DFT results

Q: What does DD-PBE0 on HSE06 geometries give for Sc on Hf's site in monoclinic HfO2 (P21/c) (charge +1, spin 1, about C1 symmetry, nucleus: O with 3 Hf at 2.04 to 2.21 Å, 2.64 Å from the atom with the most spin) (remark: a lower, rearranged state exists)?
A: The isotropic ¹⁷O HFCC is -7.39 MHz, the axial component of the ¹⁷O hyperfine tensor, (A∥ − A_iso)/2 is -6.80 MHz, the ¹⁷O nuclear quadrupole coupling e²Qq/h is -1.71 MHz and the ∫(ρ↑ − ρ↓) dV over the atom's Voronoi cell is 0.082 electrons.